First-principles data

formula & symmetry & system & functional & result \\
\hline
C$_{18}$H$_{16}$S$_2$ & P2$_1$/c & under 1.5 GPa & r²SCAN+D3(BJ) & maximum first-shell H–neighbour separation r$_{max}$ 1.097 angstrom \\
C$_8$H$_7$BrO$_2$Ru & P-1 & under 6 GPa & r²SCAN+D3(BJ) & maximum first-shell H–neighbour separation r$_{max}$ 1.087 angstrom; volume change -21.96 % \\